DFT results

According to ωB97X-D3(BJ), gaseous ZrCpBr3 (name: tribromo(cyclopentadienyl)zirconium) has a greatest angle between the Zr–Br and Zr–Cp vectors of 114 deg.